crystal  space group  system  method  remark  result
(1,3-cyclohexadiene)(methylcyclopentadienyl)iridium adsorbed on Ir(111), with a quarter layer of O in fcc hollows (2×2)  -  coverage 0.98 per nm², intact  r2SCAN+rVV10  not checked against measurements  adsorption energy (negative if bound) -1.56 eV
MoSi2  I4/mmm  interstitial Cu  r2SCAN meta-GGA  -  Bader charge of Cu -1.85 e; magnetic moment of Cu 0.0 μB; relaxation volume 16.8 Å³; shortest Cu-Si distance 2.09 Å; shortest Cu-Mo distance 2.58 Å
In-Ga-Zn oxide (amorphous, 1:4:1 metal atomic ratio)  -  Ga atom (bonded to 4 O at 1.80 to 1.94 Å), defect-free, quenched sample 1  r2SCAN with semicore states  such values missed their lab check; a learned potential made the glass  quadrupole coupling C_Q of ⁷¹Ga 19.9 MHz
AsBr2 + F channel of gas-phase AsFBr2 dissociation  -  -  PBE0-D3(BJ)//ωB97X-D3(BJ)  not checked against measurements  bond dissociation energy at 0 K 4.29 eV
amorphous hydrogenated silicon carbonitride (a-SiCN:H) containing 39 at.% hydrogen (Si36N22C28H54 model)  -  reaction Si-H + NH3 → Si-NH2 + H2 of one molecule with one Si-H bond, at one 1.49 Å bond picked for a low product, with the attacked Si bonded to 1 H, 2 N and 1 C, and the leaving H to 1 Si  PBE0-D3(BJ) on r2SCAN+rVV10 geometries  the same calculation in r2SCAN+rVV10 missed its lab check on reaction energies; the glass is a bond-switching model  reaction energy (from the free gas and the empty glass, with the by-product removed to the gas, negative if favourable) -0.62 eV
180° ferroelectric domain wall parallel to (110) in the polar orthorhombic (Pca2_1) phase of Hf0.5Zr0.5O2  -  with the tetragonal pattern kept and the polar layers shifted by half a cell, cations ordered in planes that alternate along b  r2SCAN meta-GGA  not checked against measurements  wall energy 360.9 mJ/m²; barrier for the whole wall to move one step (with oxygen staying in its cation tetrahedron) 21.4 mJ/m²; change in polarization across the wall (with oxygen staying in its cation tetrahedron) 104.1 μC/cm²
V5SiB2  I4/mcm, #140  r2SCAN structure  r2SCAN + Boltzmann transport with a constant mean free path  not checked against measurements  transverse orbital magnetoresistance Δρ/ρ (averaged over three axes, with field times mean free path at 100 T nm) 2.0 %; transverse orbital magnetoresistance Δρ/ρ (averaged over three axes, with field times mean free path at 1000 T nm) 52 %; longitudinal orbital magnetoresistance Δρ/ρ (averaged over three axes, with field times mean free path at 100 T nm) 0.64 %; longitudinal orbital magnetoresistance Δρ/ρ (averaged over three axes, with field times mean free path at 1000 T nm) 10 %
reaction Ir(acac)(CO)2* + H* → Ir(CO)2* + Hacac* on Al/Ir-terminated IrAl(110)  -  Hacac: acetylacetone (enol), acac: acetylacetonate  harmonic transition-state theory on r2SCAN+rVV10//rev-vdW-DF2  the same calculation in rev-vdW-DF2 missed its lab check on barriers; the saddle is only one stage's, and another may be higher; DFT didn't follow the whole path  log10 of the forward rate constant in s⁻¹ (200 °C, per site at unit coverages) -3.4; log10 of the forward rate constant in s⁻¹ (300 °C, per site at unit coverages) -0.8; log10 of the forward rate constant in s⁻¹ (400 °C, per site at unit coverages) 1.1; log10 of the backward rate constant in s⁻¹ (300 °C, per site at unit coverages) 2.0
unsupported 6-cation-layer (001) slab cleaved from ferroelectric o-ZrO2 (Pca21)  -  polar axis c, with 1 HF taken up on each face per 27 Å² cell, faces named by its polarization as cut  HSE06 on r2SCAN+rVV10 geometries  not checked against measurements; the film left that phase as it relaxed, and what it became depends on the search; sensitive to the arrangement of H  vacuum level at the polarization's positive face minus that at its negative face -0.22 eV
transformation of H3PO4 plus Si(OH)(OSiH3)(NHSiH3)2 into SiH3(NH2) plus Si(OH)(OSiH3)(NHSiH3)(OP(O)(OH)2) under aqueous conditions  -  undissociated molecules at 1 mol/L in pure water, no explicit solvent  DLPNO-CCSD(T)/CBS//B3LYP-D4 plus ωB97M-V/SMD solvation  checked against only a few measurements  Gibbs energy of reaction at 25 °C -32.0 kJ/mol
amorphous In-Zn oxide (In:Zn = 5:1)  -  Zn atom (bonded to 4 O; to 5 O without the defect; 2.23 Å from the defect) at an O vacancy (charge +2; the missing O was bonded to 4 In and 1 Zn; nearest metals Zn at 2.2 Å, In at 2.5 Å, In at 2.6 Å, In at 2.7 Å and In at 2.8 Å)  LAK on r2SCAN geometries  such values missed their lab check; a learned potential made the glass  quadrupole coupling C_Q of ⁶⁷Zn 19.4 MHz
a free-standing (101) film of 6 cation layers cut from rutile (P42/mnm) SnO2  -  with 1 HF taken up on each face per 27 Å² cell  r2SCAN on r2SCAN+rVV10 geometries  not checked against measurements; sensitive to the arrangement of H  magnitude of the difference between its faces' vacuum levels 0.00 eV